Calculations on the Pd-Al compound PdAl3 (space group Pnma, no. 62) with DFT (PBEsol) yield a density of states within about 0.4 eV of the Fermi level of 0.286 states/eV per atom. Calculations on the (110) surface of AuAgSb (space group F-43m) (18.2 Å film) with DFT (r2SCAN) yield a surface energy of 0.52 J/m2. With DFT (r2SCAN), we obtain for N substituting for Se in Cu2CdSiSe4 (space group I-42m) (1 in 16) a substitution energy of 1.48 eV. With HSEsol, we obtain for Zr4Sb2AsP (space group P-3m1, no. 164) a theoretical band gap of 0.00 eV. With r2SCAN+rVV10, we obtain for Co3CuAl4 (space group P2/m) a formation energy of -0.33 eV/atom. Calculations on the (100) surface of MnFeSn4 (space group I422) (6.5 Å film) with DFT-LDA yield a magnetic moment of 0.61 μB/atom. Calculations on S_O in potassium lithium tantalum oxide (KLi3Ta4O12) (space group Im-3, no. 204) (on 1 of 24 sublattice sites) with B3PW91 yield a theoretical widest gap near the Fermi level of 3.173 eV and a theoretical gap between filled and empty levels of 3.173 eV. With PBEsol+DMFT, we obtain for Ca6NbO8 (space group I4/mmm) a largest lasting moment of a d shell in the paramagnet of 0.868 μB and a largest instantaneous moment of a d shell of 1.474 μB. Calculations on Y2ScN3 (space group P-3m1) with DFT (PBEsol) yield a theoretical band gap of 0.00 eV. Calculations on the Fe-Pt-Ga compound FePt3Ga (space group C2/c, no. 15) with HISS yield a density of states within about 0.2 eV of the Fermi level of 0.254 states/eV per atom, a spin polarisation near the Fermi level of -19.84 % and a largest spin moment on one atom of 3.735 μB. Calculations on Pd_Al (site 1 of 2) in D022 niobium trialuminide (on 1 of 27 sublattice sites) with hybrid DFT (HSE06) yield a density of states within about 0.4 eV of the Fermi level of 0.270 states/eV per atom. Calculations on the (110) surface of V3W (space group Fm-3m) (8.5 Å film) with r2SCAN+SOC yield a density of states within about 0.2 eV of the Fermi level of 1.217 states/eV per atom. Calculations on a (001)-oriented AuCuSeS3 surface (space group P2_1/m, no. 11) (15.3-Å-thick slab) with r2SCAN+rVV10 yield a theoretical band gap of 0.51 eV. With PET-OMAD-S (machine-learned potential), we obtain for a (11-20)-oriented surface of Y-Ag-In-Ga compound Y4Ag2InGa (space group R-3m, no. 166) (12.8-Å-thick slab) a surface energy of 0.97 J/m2. With hybrid DFT (HSE06), we obtain for a (101)-oriented surface of La-Y-Sc compound LaY2Sc2 (space group P4/mbm, no. 127) (11.5-Å-thick slab) a theoretical band gap of 0.00 eV. With DFT (r2SCAN), we obtain for a (010)-oriented surface of cobalt manganese sulfide (CoMnS3) (space group P2_1/m, no. 11) (11.4-Å-thick slab) (remark: doubtful) a work function of 5.45 eV. With vdW-DF2, we obtain for S substituting for O (site 2 of 3) in Ru2O5 (space group C2/c) (1 in 20) (remark: doubtful: it includes the strain energy of another functional's geometry) a substitution energy of 1.65 eV. With r2SCAN+SOC, we obtain for the (001) surface of TlZnCl3 (space group C2/m) (14.6 Å film) (remark: doubtful: it includes the strain energy of another functional's geometry) a surface energy of 0.07 J/m2. Calculations on tungsten difluoride dioxide (WO2F2) (space group Cmcm, no. 63) with rev-vdW-DF2 yield a volume of 13.0 Å³/atom. Calculations on neutral Vac_O (site 5 of 8) in Sc2GeO5 (space group C2/c, no. 15) (48-atom simulation cell) with DFT (PBEsol) yield a theoretical widest gap near the Fermi level of 3.123 eV and a theoretical gap between filled and empty levels of 3.123 eV. Calculations on Lu2NbVO8 (space group C2) with MS-PBEl (remark: doubtful) yield a hole mass (harmonic mean over directions) of 2.108 m_e. With DFT (PBEsol), we obtain for N substituting for C in YCoC (space group P42/mmc) (1 in 8) a density of states within about 0.4 eV of the Fermi level of 0.705 states/eV per atom and a largest spin moment on one atom of 0.000 μB. With DFT (r2SCAN), we obtain for W_Bi in copper bismuth selenide (Cu3BiSe4) (space group I-42m, no. 121) (on 1 of 4 sublattice sites) a density of states within about 0.4 eV of the Fermi level of 0.475 states/eV per atom. With hybrid DFT (HSE06), we obtain for a (100)-oriented Ag2CuSbSe4 surface (space group I-42m, no. 121) (8.6-Å-thick slab) (remark: doubtful: it includes the strain energy of another functional's geometry) a surface energy of 0.50 J/m2. Calculations on tantalum carbide (Ta3C2) (space group R-3m, no. 166) with DFT (PBEsol) yield a density of states within about 0.2 eV of the Fermi level of 0.291 states/eV per atom. With HSEsol, we obtain for Hf_Zr in Zr-V-Mn compound Zr2V3Mn (space group R-3m, no. 166) (on 1 of 8 sublattice sites) a density of states within about 0.4 eV of the Fermi level of 0.795 states/eV per atom. Calculations on In5N2P2Sb (space group I-4m2) with DFT (PBEsol) (remark: doubtful) yield a density of states within about 0.2 eV of the Fermi level of 0.152 states/eV per atom. Calculations on the (110) surface of BeGeSb2 (space group I-42d) (6.2 Å film) with hybrid DFT (HSE06) (remark: doubtful: the run may have ended in a false, metastable or unconverged electronic or spin state) yield a work function of 4.94 eV. With DD-RSH-CAM, we obtain for cesium barium iridium hydride (CsBaIrH6) (space group F-43m, no. 216) a theoretical widest gap near the Fermi level of 5.721 eV and a theoretical gap between filled and empty levels of 5.721 eV. Calculations on Zn substituting for Au (10-fold site) in MgAu5As (space group P4/mmm) (1 in 20) with DFT (r2SCAN) yield a substitution energy of -0.23 eV. As measured, MgO (Fm-3m) has an electron affinity of 0.85 eV. With HSE03, we obtain for the (11-20) surface of MgO (space group P63mc) (8.1 Å film) an electron affinity of 2.14 eV. Calculations on gallium selenide (Ga2Se5) (space group C2/m, no. 12) with PET-MAD-S 1.6+D3(BJ) (machine-learned potential) yield a volume of 24.8 Å³/atom.